First-principles data

crystal & space group & functional & shear modulus G [GPa] & E-modulus [GPa] & Poisson ratio & mass density [g/cc] & bulk modulus (K) [GPa] & A$_{U}$ \\
\hline
RuCrVTa & No. 99 & r2SCAN & 108 & 285 & 0.31 & 11.4 & 254 & 0.61 \\